Calculated properties

r2SCAN predicts that an O atom (neighbours Ga at 1.84 Å (which has 4 O), Zn at 1.89 Å (3 O), In at 2.09 Å (4 O); 2.82 Å from the defect) at an O vacancy (charge +2; the missing O was bonded to 1 In, 1 Ga and 1 Zn; nearest metals In at 2.3 Å, Zn at 2.4 Å, Ga at 2.7 Å, Zn at 2.9 Å and Zn at 3.5 Å) in amorphous InGaZnO4 of low density (4.75 g/cm³) (remark: such values missed their lab check; a learned potential made the glass; includes a lasting rearrangement of the glass) has a ¹⁷O NMR quadrupolar coupling parameter C_Q of 5.50 MHz and an electric field gradient asymmetry parameter of 0.15.